Simulation summary

At the r²SCAN level, a Ga atom (bonded to 4 O; 3.54 Å from the defect) at interstitial H (charge +1; as a hydroxyl; nearest metals Ga at 2.4 Å, In at 2.6 Å, Ga at 2.9 Å, In at 3.0 Å and In at 3.2 Å) in amorphous oxide of In and Ga in the atomic ratio 1:1 (remark: such values missed their lab check; a learned potential made the glass) shows a quadrupole coupling C_Q of ⁷¹Ga of -11.6 MHz and a field-gradient asymmetry η of 0.53.
According to r²SCAN, a Ga atom (bonded to 4 O; to 5 O without the defect; 3.67 Å from the defect) at an O vacancy holding two H (charge +2; as one H on metal and a hydroxyl; the missing O was bonded to 4 Ga; nearest metals Ga at 1.8 Å, Ga at 2.0 Å, Ga at 2.2 Å, Ga at 2.2 Å and Ga at 3.3 Å) in amorphous oxide of In and Ga in the atomic ratio 1:2 (remark: such values missed their lab check; a learned potential made the glass) has a quadrupole coupling C_Q of ⁷¹Ga of -11.3 MHz and a field-gradient asymmetry η of 0.48.
According to r2SCAN with semicore states, a Ga atom (bonded to 4 O at 1.81 to 1.86 Å) in reduced-density amorphous InGaZnO4 (ρ = 5.24 g cm⁻³) (quenched, defect-free, sample ID 7) (remark: such values missed their lab check; a learned potential made the glass) has a quadrupole coupling C_Q of ⁷¹Ga of 12.6 MHz.
According to HSE06 on r2SCAN geometries, a Ga atom (bonded to 4 O at 1.82 to 1.88 Å) (the highest in coupling of 3 such) in amorphous oxide of In and Ga in the atomic ratio 1:5 (quenched, defect-free, sample ID 1) (remark: such values missed their lab check; a learned potential made the glass) has a quadrupole coupling C_Q of ⁷¹Ga of -9.6 MHz.
According to HSE06 on r2SCAN geometries, a Ga atom (bonded to 4 O; 3.66 Å from the defect) at an O vacancy holding two H (charge +2; as one H on metal and a hydroxyl; the missing O was bonded to 2 Ga and 1 Zn; nearest metals Ga at 1.9 Å, Ga at 2.0 Å, Zn at 2.9 Å, Ga at 3.3 Å and Ga at 3.3 Å) in a-In–Ga–Zn–O with cation ratio In:Ga:Zn = 1:3:2 (remark: such values missed their lab check; a learned potential made the glass) has a quadrupole coupling C_Q of ⁷¹Ga of -14.7 MHz.
At the r²SCAN level, a Ga atom (bonded to 5 O; 3.39 Å from the defect) at interstitial H (charge -1; as H on metal; nearest metals Ga at 1.6 Å, Ga at 2.5 Å, In at 2.7 Å, Ga at 2.9 Å and Ga at 3.4 Å) in amorphous In-Ga-Zn oxide (In:Ga:Zn = 1:4:1) (remark: such values missed their lab check; a learned potential made the glass; usually not the lowest form at this charge) shows a quadrupole coupling C_Q of ⁷¹Ga of -8.1 MHz and a field-gradient asymmetry η of 0.26.
According to HSE06 on r2SCAN geometries, a Ga atom (bonded to 4 O; 2.97 Å from the defect) at interstitial H (charge +1; as a hydroxyl; nearest metals Zn at 2.4 Å, Zn at 2.6 Å, In at 2.7 Å, In at 2.7 Å and In at 2.8 Å) in a-In–Ga–Zn–O with cation ratio In:Ga:Zn = 2:2:1 (remark: such values missed their lab check; a learned potential made the glass) has a quadrupole coupling C_Q of ⁷¹Ga of 14.2 MHz.
At the LAK on r2SCAN geometries level, a Ga atom (bonded to 4 O at 1.79 to 1.89 Å) in amorphous In-Ga-Zn oxide (In:Ga:Zn = 2:1:1) (defect-free, quenched sample 5) (remark: such values missed their lab check; a learned potential made the glass; the sign means little, as η is near 1) shows a quadrupole coupling C_Q of ⁷¹Ga of 13.7 MHz.